First-principles data

According to r²SCAN+rVV10, Br1 I1 O2 U2 (P4mm) has a magnetic moment of 0.00 μB/atom. According to r²SCAN+rVV10, Ba2RhGa (R3m) has a magnetic moment of 0.10 μB/atom. According to r²SCAN+rVV10, Ba6 P1 Rh2 (C2/m) has a magnetic moment of 0.04 μB/atom. At the DFT (r2SCAN) level, CuMg2V2O8 (P21/c) shows a magnetic moment of 0.08 μB/atom. At the DFT (r2SCAN) level, Mg6CrVO8 (P4/mmm) shows a magnetic moment of 0.00 μB/atom. According to DFT (r2SCAN), Ruddlesden-Popper Ca3Ru2O7 has a magnetic moment of 0.33 μB/atom. According to DFT (r2SCAN), Tutton salt Tl2Cu(SeO4)2·6H2O has a magnetic moment of 0.03 μB/atom. At the DFT (r2SCAN) level, Fe3 Mg1 O12 Sr4 (Im-3m) shows a magnetic moment of 0.51 μB/atom. According to DFT (r2SCAN), LaCu3Ru4O12 (Im-3) has a magnetic moment of 0.20 μB/atom. According to r²SCAN+U+rVV10, I4 O3 W2 (P2/m) has a magnetic moment of 0.00 μB/atom. At the r²SCAN+U level, O7 Si2 Sr1 V1 (Cmcm) shows a magnetic moment of 0.00 μB/atom. At the r²SCAN+U level, Cr1 Ga1 O6 Sn1 (P42nm) shows a magnetic moment of 0.11 μB/atom. At the r²SCAN+rVV10 level, 3R-TaSe2 (R3m) shows a magnetic moment of 0.00 μB/atom. According to DFT (r2SCAN), La3 Sn1 (Pm-3m) has a magnetic moment of 0.20 μB/atom. At the r²SCAN+U level, SnVO2 (C2/m) shows a magnetic moment of 0.00 μB/atom. According to DFT (r2SCAN), O4 Sb1 V1 (I41md) has a magnetic moment of 0.33 μB/atom. At the DFT (r2SCAN) level, O12 Ta1 Ti5 (C2/m) shows a magnetic moment of 0.06 μB/atom. At the r²SCAN+rVV10 level, Co1 Mn1 Te1 (Cmcm) shows a magnetic moment of 0.00 μB/atom. According to DFT (r2SCAN), Co2 S6 Ta9 (P-62m) has a magnetic moment of 0.00 μB/atom. At the r²SCAN+U level, Ba1 F2 Fe2 O7 P2 (Pmmn) shows a magnetic moment of 0.00 μB/atom. According to DFT (r2SCAN), V9O17 (P-1) has a magnetic moment of 0.42 μB/atom. At the r²SCAN+rVV10 level, As3 Y4 (R-3m) shows a magnetic moment of 0.00 μB/atom. According to r²SCAN+U, Ba2 F6 V1 (P21/c) has a magnetic moment of 0.33 μB/atom. At the r²SCAN+rVV10 level, Al1 Ba2 Pd1 (R3m) shows a magnetic moment of 0.19 μB/atom. According to r²SCAN+U, Ca2 O8 V3 (C2/m) has a magnetic moment of 0.23 μB/atom. At the DFT (r2SCAN) level, As1 Fe2 La1 N1 (Cmcm) shows a magnetic moment of 0.00 μB/atom. At the DFT (r2SCAN) level, SrFeTeO6 (C2) shows a magnetic moment of 0.00 μB/atom. In the lab, Al1 Co2 Fe1 (Fm-3m) shows a saturation moment per atom of 1.38 μB (at 4.2 or 5 K). According to DFT (r2SCAN), Al1 Co2 Fe1 (Fm-3m) has a magnetic moment of 1.25 μB/atom. According to r²SCAN+U, Co1 Cu1 F6 (P-1) has a magnetic moment of 0.25 μB/atom. At the DFT (r2SCAN) level, NiCr2S4 (C2/m) shows a magnetic moment of 0.00 μB/atom. At the r²SCAN+rVV10 level, PtV2S6 (C2/m) shows a magnetic moment of 0.00 μB/atom. According to r²SCAN+rVV10, C8H7Co2O6P (Cc) has a magnetic moment of 0.00 μB/atom.